| Compound | Symmetry | Case | Theory | Remark | Result |
|---|---|---|---|---|---|
| CaAuZn3 | Cmcm | (110) surface, 5.1 Å film | HSE06 | doubtful | mean density of states in a window of roughly ±0.2 eV centred on E_F 0.397 states/eV per atom |
| ZrMo2Se4Te2 | Cm, No. 8 | 2D form, 1 layer | LDA | doubtful | VBM depth below vacuum 5.23 eV |
| GaAlB2P4 (010) | Cm, No. 8 | 7.0 Å film | optB88-vdW | - | VBM depth below vacuum 5.73 eV |
| Ba8As4SeS | F-43m | - | WC | doubtful: it includes the strain energy of another functional's geometry | mixing enthalpy with respect to Fd-3m Ba4As2S and Fd-3m Ba4As2Se 0.809 meV atom⁻¹ |